Simulation summary

GGA-PBE predicts that the (100) surface of TiCuAl2 (Imm2) (8.2 Å film) has a work function Φ of 3.75 eV.
GGA-PBE predicts that an α-lithium gallate(11-20) slab (R-3m) (d$_{slab}$ = 5.8 Å) (remark: doubtful: it includes the strain energy of another functional's geometry) has a γ$_{surf}$ of 1.42 J m⁻².
HSE06 hybrid DFT gives a neutral vacant Sn site (VSn) (site 1 of 2) in Sn$_{3}$GeO$_{8}$ (Immm) (supercell size: 24 atoms) (remark: doubtful) a computed width of the largest electronic gap close to E$_{F}$ of 0.575 eV.
GGA-PBE gives a bismuth-I(11-20) slab (d$_{slab}$ = 13.7 Å) a γ$_{surf}$ of 0.38 J m⁻². When Bi (phase not stated) is measured, the mean surface energy is 0.5 J/m² (513 K).
GGA-PBEsol predicts that a GaAlO$_{3}$(10-11) slab (R-3) (d$_{slab}$ = 8.1 Å) has an average distance from each atom to its closest neighbor of 1.808 angstrom, a separation of the film's two opposite outermost atomic planes of 7.891 angstrom and a shortest interatomic distance of 1.738 angstrom.
GGA-PBE predicts that Hg$_{4}$Zn$_{6}$Te$_{5}$SSe$_{4}$ (Pm) has a mixing enthalpy with respect to R3m Hg$_{2}$Zn$_{3}$S$_{3}$Se$_{2}$ and R3m Hg$_{2}$Zn$_{3}$Te$_{3}$Se$_{2}$ of 6.088 meV atom⁻¹.
HSE06@PBE predicts that InGaO3 (R-3) has a computed smallest direct gap of 3.537 eV. Experiment gives InGaO3 (β-Ga2O3 type, C2/m) a band gap of 3.3 eV (approximate).
HSE06@PBE predicts that a SiGeO$_{4}$(100) slab (P-42$_{1}$m) (d$_{slab}$ = 4.4 Å) has a computed energy gap of 5.63 eV.
GGA-PBE gives HfTaSi (Fmmm) an E$_{f}$ of -0.64 eV atom⁻¹.
GGA-PBE predicts that substitutional N on the C site (NC) (site 4 of 5) in SnSi$_{4}$C$_{5}$ (P3m1) (substituted fraction x = 1/15) (remark: doubtful) has a total spin moment m$_{s}$ of the cell of 0.125 μB and a largest atomic spin magnetic moment of 0.020 μB.
GGA-PBEsol predicts that Ga substituting for Ge in thortveitite-type In2Ge2O7 (C2/m) (1 in 6) has an energy of substitution of 2.05 eV.
GLLB-SC gives HfZrS$_{4}$ (C2/m) a computed smallest direct gap of 1.708 eV.
PET-MAD-S 1.6 (machine-learned potential) gives a 2D slab of Zr$_{3}$SeS$_{5}$ an E$_{f}$ of -1.77 eV atom⁻¹.
GGA-PBEsol predicts that Li substituting for Zn (site 1 of 4) in MgZn2O3 (Cm) (1 in 12) has an energy of substitution of 0.77 eV.
r2SCAN meta-GGA predicts that the (111) surface of TaRu3 (Pm-3m) (6.7 Å film) has a density of electronic states g(E) within roughly 0.2 eV on either side of the Fermi level of 1.127 states/eV per atom.
MACE-MPA-0+D3(BJ) (machine-learned potential) predicts that Sc$_{2}$InCu$_{3}$O$_{6}$ (C2/m) has a S-wave velocity of the polycrystalline material of 2.702 km/s and a Θ$_{D}$ (elastic) of 383.4 K.
DFT-LDA predicts that the neutral H interstitial (H$_\text{i}$) in HfZr$_{7}$N$_{8}$ (C2/m) (supercell size: 32 atoms) has a density of electronic states g(E) within roughly 0.4 eV on either side of the Fermi level of 0.319 states/eV per atom.
DFT-LDA predicts that substitutional Mo on the Ti site (MoTi) in HfTi$_{2}$N$_{3}$ (P-3m1) (with 12.5% molybdenum) has a density of electronic states g(E) within roughly 0.4 eV on either side of the Fermi level of 0.379 states/eV per atom.
HSE06@PBE predicts that a 2D slab of InGaSe$_{2}$ (Cm) (1 ML) has a computed smallest direct gap of 2.658 eV.
PBEsol+D3(BJ) predicts that substitutional F on the O site (FO) in low quartz (silica) (substituted fraction x = 1/18) has a total spin moment m$_{s}$ of the cell of 1 μB and a largest atomic spin magnetic moment of 0.289 μB.
GGA-PBE gives NbSiAs (P4/nmm) a density of electronic states g(E) within roughly 0.2 eV on either side of the Fermi level of 0.208 states/eV per atom.
r2SCAN meta-GGA predicts that a HfZr$_{2}$S$_{6}$(10-10) slab (P-3m1) (d$_{slab}$ = 8.1 Å) has an ionization potential of 6.75 eV.
SevenNet-0 (machine-learned potential) predicts that Li$_{2}$Ga$_{2}$S$_{3}$O (Pc) has an atomic volume of 17.9 Å3/atom.
DFT-LDA gives a TiTaSi$_{4}$(100) slab (Pmma) (d$_{slab}$ = 5.3 Å) a work function Φ of 4.79 eV.